Relaxed structures from a DFT study of HCOOH adsorbed on Mo(110) precovered with 5.3 I per nm²

They can include metastable forms and reference structures, such as a clean host or a free molecule. Learned potentials proposed many of the starting structures, and made any amorphous part.

A slab (CH2I6Mo64O2), relaxed in rev-vdW-DF2 with the first 32 atoms held:
75
Lattice="10.9074 0 0 -3.6358 10.2836 0 0 0 22.5" pbc="T T F"
Mo 0 0 6
Mo 2.727 0 6
Mo 5.454 0 6
Mo 8.181 0 6
Mo -0.909 2.571 6
Mo 1.818 2.571 6
Mo 4.545 2.571 6
Mo 7.272 2.571 6
Mo -1.818 5.142 6
Mo 0.909 5.142 6
Mo 3.636 5.142 6
Mo 6.363 5.142 6
Mo -2.727 7.713 6
Mo 0 7.713 6
Mo 2.727 7.713 6
Mo 5.454 7.713 6
Mo 0.909 1.285 8.226
Mo 3.636 1.285 8.226
Mo 6.363 1.285 8.226
Mo 9.089 1.285 8.226
Mo 0 3.856 8.226
Mo 2.727 3.856 8.226
Mo 5.454 3.856 8.226
Mo 8.181 3.856 8.226
Mo -0.909 6.427 8.226
Mo 1.818 6.427 8.226
Mo 4.545 6.427 8.226
Mo 7.272 6.427 8.226
Mo -1.818 8.998 8.226
Mo 0.909 8.998 8.226
Mo 3.636 8.998 8.226
Mo 6.363 8.998 8.226
Mo 8.202 0.004 10.429
Mo 4.531 2.577 10.436
Mo 7.264 2.554 10.432
Mo 2.732 7.718 10.447
Mo -3.634 10.283 10.422
Mo 2.727 0.001 10.476
Mo 1.805 2.583 10.482
Mo 9.989 2.579 10.478
Mo 0.904 5.118 10.464
Mo 3.643 5.149 10.465
Mo 6.376 5.138 10.473
Mo 9.077 5.148 10.481
Mo 0.011 7.731 10.455
Mo 5.473 7.714 10.451
Mo 8.177 7.7 10.483
Mo 1.807 10.27 10.455
Mo 3.668 8.963 12.547
Mo 3.692 1.242 12.605
Mo 9.154 1.218 12.607
Mo 6.344 1.315 12.591
Mo 0.858 1.352 12.615
Mo 5.446 3.785 12.565
Mo 1.823 6.441 12.573
Mo 4.559 6.368 12.634
Mo -0.808 6.509 12.642
Mo 6.342 9.011 12.63
Mo -1.807 9.065 12.585
Mo 8.125 3.777 12.691
Mo 2.694 3.867 12.743
Mo -0.106 3.967 12.718
Mo 7.26 6.421 12.716
Mo 0.941 9.001 12.726
O 8.043 5.136 14.293
C -1.481 5.059 14.49
O -0.984 6.4 14.821
I 2.565 7.894 14.902
I 7.812 1.788 14.99
I 1.117 2.866 14.993
I 4.506 4.604 15.003
I -0.471 10.021 14.979
H -1.74 6.933 15.184
I 6.806 8.094 15.201
H -1.265 4.413 15.354

A slab (CH2I6Mo64O2), relaxed in rev-vdW-DF2 with the first 32 atoms held:
75
Lattice="10.9074 0 0 -3.6358 10.2836 0 0 0 22.5" pbc="T T F"
Mo 0 0 6
Mo 2.727 0 6
Mo 5.454 0 6
Mo 8.181 0 6
Mo -0.909 2.571 6
Mo 1.818 2.571 6
Mo 4.545 2.571 6
Mo 7.272 2.571 6
Mo -1.818 5.142 6
Mo 0.909 5.142 6
Mo 3.636 5.142 6
Mo 6.363 5.142 6
Mo -2.727 7.713 6
Mo 0 7.713 6
Mo 2.727 7.713 6
Mo 5.454 7.713 6
Mo 0.909 1.285 8.226
Mo 3.636 1.285 8.226
Mo 6.363 1.285 8.226
Mo 9.089 1.285 8.226
Mo 0 3.856 8.226
Mo 2.727 3.856 8.226
Mo 5.454 3.856 8.226
Mo 8.181 3.856 8.226
Mo -0.909 6.427 8.226
Mo 1.818 6.427 8.226
Mo 4.545 6.427 8.226
Mo 7.272 6.427 8.226
Mo -1.818 8.998 8.226
Mo 0.909 8.998 8.226
Mo 3.636 8.998 8.226
Mo 6.363 8.998 8.226
Mo 7.26 2.547 10.45
Mo -0.889 2.576 10.426
Mo 0.891 5.132 10.441
Mo 3.64 5.15 10.435
Mo 6.372 5.147 10.427
Mo 0.003 7.725 10.444
Mo 2.721 7.708 10.44
Mo 7.267 10.274 10.434
Mo 2.718 0.003 10.479
Mo 5.46 0.008 10.495
Mo 1.818 2.577 10.478
Mo 4.545 2.567 10.453
Mo 9.076 5.146 10.479
Mo 5.465 7.711 10.496
Mo 8.164 7.71 10.481
Mo 4.543 10.277 10.475
Mo 0.873 1.341 12.606
Mo 9.118 1.291 12.577
Mo 2.645 3.848 12.58
Mo 8.201 3.822 12.574
Mo 5.382 3.871 12.557
Mo 4.617 6.343 12.611
Mo 1.813 6.446 12.586
Mo -0.811 6.489 12.598
Mo 0.958 8.968 12.62
Mo -1.84 9.077 12.62
Mo 3.674 1.236 12.706
Mo 6.369 1.299 12.716
Mo -0.121 3.91 12.74
Mo 3.585 8.988 12.695
Mo 6.42 8.973 12.652
Mo 7.242 6.394 12.779
O 8.018 4.918 14.306
C -1.498 4.822 14.518
O -0.973 6.164 14.776
I 7.995 0.349 14.929
I 5.164 2.7 15.012
I 1.268 2.87 14.975
I 3.202 6.923 14.96
I -0.313 9.642 14.991
H -1.675 6.703 15.231
I 7.004 7.915 15.242
H -1.322 4.215 15.421

A slab (CH2I6Mo64O2), relaxed in rev-vdW-DF2 with the first 32 atoms held:
75
Lattice="10.9074 0 0 -3.6358 10.2836 0 0 0 22.5" pbc="T T F"
Mo 0 0 6
Mo 2.727 0 6
Mo 5.454 0 6
Mo 8.181 0 6
Mo -0.909 2.571 6
Mo 1.818 2.571 6
Mo 4.545 2.571 6
Mo 7.272 2.571 6
Mo -1.818 5.142 6
Mo 0.909 5.142 6
Mo 3.636 5.142 6
Mo 6.363 5.142 6
Mo -2.727 7.713 6
Mo 0 7.713 6
Mo 2.727 7.713 6
Mo 5.454 7.713 6
Mo 0.909 1.285 8.226
Mo 3.636 1.285 8.226
Mo 6.363 1.285 8.226
Mo 9.089 1.285 8.226
Mo 0 3.856 8.226
Mo 2.727 3.856 8.226
Mo 5.454 3.856 8.226
Mo 8.181 3.856 8.226
Mo -0.909 6.427 8.226
Mo 1.818 6.427 8.226
Mo 4.545 6.427 8.226
Mo 7.272 6.427 8.226
Mo -1.818 8.998 8.226
Mo 0.909 8.998 8.226
Mo 3.636 8.998 8.226
Mo 6.363 8.998 8.226
Mo 2.733 0.001 10.444
Mo 4.569 2.569 10.442
Mo 9.982 2.579 10.423
Mo 0.902 5.132 10.445
Mo 5.467 0.004 10.454
Mo 8.165 0.008 10.477
Mo 1.816 2.57 10.462
Mo 7.267 2.582 10.472
Mo 3.624 5.143 10.464
Mo 6.363 5.141 10.49
Mo 9.074 5.138 10.468
Mo -2.706 7.698 10.455
Mo 0 7.707 10.476
Mo 2.708 7.719 10.45
Mo 5.461 7.713 10.455
Mo -3.62 10.274 10.463
Mo 4.483 6.478 12.55
Mo 9.101 1.249 12.602
Mo 0.85 1.32 12.564
Mo 3.646 1.256 12.607
Mo 2.797 3.818 12.565
Mo -0.022 3.863 12.634
Mo -0.883 6.385 12.571
Mo 6.443 8.941 12.577
Mo 0.896 9.024 12.558
Mo 5.474 3.837 12.716
Mo 8.244 3.78 12.674
Mo 1.806 6.41 12.746
Mo 7.249 6.42 12.731
Mo -1.808 9.004 12.745
Mo 3.664 8.999 12.697
Mo 6.292 1.331 12.751
C 6.447 2.711 14.623
O 6.547 1.368 14.74
I 2.209 0.653 14.948
O 7.76 3.382 14.864
I 1.452 4.479 14.953
I 5.423 5.822 15.01
I -1.929 7.135 14.993
I 1.991 8.278 14.974
I 5.508 9.912 14.98
H 8.355 2.707 15.257
H 5.73 3.126 15.347
